Computed values

| Formula | Case | Functional | Remark | Result |
|---|---|---|---|---|
| the gas-phase reaction Al(CH3CH(CH3)O)(CH3)2 + SiH(OSiH3)3 → Al(Si(OSiH3)3)(CH3CH(CH3)O)(CH3) + CH4 | second reactant: a molecular model of a hydride; surface modeled: silica | r2SCAN-D4//ωB97X-D3(BJ) | not checked against measurements | enthalpy of reaction at 298 K 4.5 kJ mol⁻¹ |
| β-Si3N4(0001) with 6.0 Si-H and 6.0 NH per nm² | - | r2SCAN ΔSCF on r2SCAN+rVV10 geometries | its lab check passed, but had no case like this | binding energy Eb of the 2p3/2 level of interior silicon approximately 3 Å deep (with respect to the vacuum level, aligned to one measured peak) 105.62 eV; binding energy Eb of the 1s level of interior nitrogen approximately 3 Å deep (with respect to the vacuum level, aligned to one measured peak) 401.48 eV |
| low-density a-InGaZnO₄ (ρ = 5.53 g/cm³) | O atom (bonded to 1 In and 2 Ga; 3.03 Å from the defect) at an O vacancy (charge 0; the missing O was bonded to 2 In and 2 Zn; nearest metals In at 1.6 Å, In at 1.9 Å, Zn at 2.4 Å, Zn at 3.1 Å and Ga at 3.6 Å) | r2SCAN | not checked against measurements; a learned potential made the glass; with the core hole its sign may differ | initial-state chemical shift of the O 1s binding energy from its mean in the defect-free film 0.34 eV; initial-state O 1s core-level shift (CLS) from the same atom's binding energy in the pristine structure -0.18 eV |
| Si₀.₅Ge₀.₅(100)(2×1) with one H per dimer atom | etch step (*Ge)SiH3 + H(g) → *Ge• + SiH4(g) (H• breaking the last Si-Ge back bond, from the Si side; once the site has reacted with 2 H2), site with one Si atom initially bonded to three H (1.48, 1.48, 1.49 Å) and one Ge (2.39 Å), 1.22 nm² surface cell | r2SCAN+rVV10 | not checked against measurements; one random arrangement of the alloy | reaction energy from the separated reactants to the separated products -1.55 eV |